Calculated properties

Ti on Si's site in Si2N2O (Cmc21) (net spin 2 μB at charge -2 and 1 μB at charge -3, in a metastable form at charge -2) was studied in DFT (r2SCAN) (remark: one charge is never the lowest (negative U); a lower electronic state was found; such barriers missed their lab check, and real ones can be far lower), where its classical capture barrier from the configuration-coordinate curves (electron capture at charge -2) equals 0.25 eV, its Marcus capture barrier (electron capture at charge -2) equals 0.34 eV and its Marcus capture barrier (hole capture at charge -3) equals 1.15 eV. Within DD-r2SCAN, the (Va_Zn–Sn_In) defect complex in InGaZnO4 (IGZO) (#10) (with its cations ordered, on the In site with 6 O neighbours at a mean 2.19 Å, net spin 1 μB at charge 0 and 0 μB at charge -1) (remark: one charge is never the lowest (negative U); the carrier changes its orbital on the way; from an extrapolated curve; such barriers missed their lab check, and real ones can be far lower) is found to have a classical capture barrier from the configuration-coordinate curves (hole capture at charge -1) of 0.02 eV. The point defect Va_Si in zircon (ZrSiO4) (net spin 1 μB at charge -1 and 0 μB at charge -2, in a metastable form at charge -1) was studied in DFT (r2SCAN) (remark: one charge is never the lowest (negative U); such barriers missed their lab check, and real ones can be far lower), where its classical capture barrier from the configuration-coordinate curves (electron capture at charge -1) equals 0.72 eV, its Marcus capture barrier (electron capture at charge -1) equals 0.45 eV, its classical capture barrier from the configuration-coordinate curves (hole capture at charge -2) equals 0.22 eV and its Marcus capture barrier (hole capture at charge -2) equals 0.05 eV. The point defect Zr_Hf in o-hafnium oxide (#29) (net spin 0 μB at charge 0 and 1 μB at charge -1) was studied in hybrid DFT (HSE06) (remark: from an extrapolated curve; such barriers missed their lab check, and real ones can be far lower), where its classical capture barrier from the configuration-coordinate curves (electron capture at charge 0) equals 0.05 eV and its Marcus capture barrier (electron capture at charge 0) equals 0.06 eV. The (Va_O–Sn_Ga) defect complex in beta-gallium oxide (on the Ga site with 6 O neighbours at a mean 2.00 Å and the O site with 4 Ga neighbours at a mean 2.01 Å, net spin 1 μB at charge +2 and 0 μB at charge +1, in a metastable form at charge +2 and +1) was studied in DFT (r2SCAN) (remark: one charge is never the lowest (negative U); the pair isn't bound at some charges; from an extrapolated curve; such barriers missed their lab check, and real ones can be far lower), where its classical capture barrier from the configuration-coordinate curves (electron capture at charge +2) equals 0.05 eV. Zn on Ti's site in anatase TiO2 (I41/amd) (net spin 1 μB at charge +1 and 0 μB at charge 0) was studied in HISS (remark: the same atoms are lower as another defect; the host also self-traps holes; such barriers missed their lab check, and real ones can be far lower), where its classical capture barrier from the configuration-coordinate curves (hole capture at charge 0) equals 0.00 eV and its Marcus capture barrier (hole capture at charge 0) equals 0.00 eV. Within hybrid DFT (HSE06), the point defect B_Mg in MgO (magnesium oxide) (#225) (net spin 1 μB at charge 0 and 0 μB at charge -1) (remark: one vibration describes it poorly; such barriers missed their lab check, and real ones can be far lower) is found to have a classical capture barrier from the configuration-coordinate curves (electron capture at charge 0) of 0.72 eV. Mg on Si's site next to interstitial Li in alpha-quartz SiO2 (P3221) (net spin 1 μB at charge +2 and 2 μB at charge +1, in a metastable form at charge +1) was studied in hybrid DFT (HSE06) (remark: it has rearranged away from the named sites; the same atoms are lower as another defect; a lower electronic state was found; one vibration describes it poorly; such barriers missed their lab check, and real ones can be far lower), where its classical capture barrier from the configuration-coordinate curves (hole capture at charge +1) equals 0.40 eV. The point defect As_Zn in zincite (zinc oxide) (net spin 0 μB at charge +3 and 1 μB at charge +2) was studied in DFT (r2SCAN) (remark: one charge is never the lowest (negative U); from an extrapolated curve; such barriers missed their lab check, and real ones can be far lower), where its classical capture barrier from the configuration-coordinate curves (electron capture at charge +3) equals 0.11 eV, its Marcus capture barrier (electron capture at charge +3) equals 0.15 eV and its Marcus capture barrier (hole capture at charge +2) equals 0.00 eV. The point defect Cr_Hf in HfZrO4 (HZO) (#7) (net spin 3 μB at charge -1 and 4 μB at charge -2) was studied in HISS (remark: the host also self-traps holes; such barriers missed their lab check, and real ones can be far lower), where its classical capture barrier from the configuration-coordinate curves (hole capture at charge -2) equals 2.28 eV and its Marcus capture barrier (hole capture at charge -2) equals 1.44 eV. Within hybrid DFT (HSE06), the point defect Li_Be in alpha-beryllium oxide (net spin 1 μB at charge 0 and 0 μB at charge -1) (remark: from an extrapolated curve; such barriers missed their lab check, and real ones can be far lower) is found to have a classical capture barrier from the configuration-coordinate curves (hole capture at charge -1) of 0.00 eV and a Marcus capture barrier (hole capture at charge -1) of 0.02 eV. Within DFT (r2SCAN), the (Va_N–C_N) defect complex in β-silicon nitride (on the N site with 3 Si neighbours at a mean 1.74 Å and the N site with 3 Si neighbours at a mean 1.74 Å, net spin 0 μB at charge -2 and 1 μB at charge -3) (remark: the pair isn't bound at some charges; such barriers missed their lab check, and real ones can be far lower) is found to have a classical capture barrier from the configuration-coordinate curves (electron capture at charge -2) of 0.16 eV and a Marcus capture barrier (electron capture at charge -2) of 0.15 eV.